Simulation summary

| formula | functional | CBO (CaFI − PtO2) [eV] |
|---|---|---|
| vertical CaFI/PtO2 heterostructure of monolayers | r²SCAN+rVV10 with HSE06 band edges | 2.97 |